Computed values

Compound & Case & Theory & Breaking C-O bond distance at the TS [angstrom] & Absolute value of the transition-state imaginary frequency, frozen slab [cm-1] & q$_{ads}$(TS), net Bader charge [e] & Zero-point energy correction to the forward activation energy [eV] \\
\hline
CH$_{3}$OH* dissociation into CH$_{3}$* and OH* on O-precovered Ru(0001) (5.9 O/nm²) & slab cell with a surface area of 1.02 nm² & rev-vdW-DF2 & 2.13 & 513 & -0.16 & -0.16 \\